Simulation summary

| compound | space group | theory | density of states within about 0.2 eV of the Fermi level [states/eV per atom] |
|---|---|---|---|
| Ta3VW4 | Cmmm | LDA | 0.793 |
| BaCu3Si | R3m | PBEsol | 0.314 |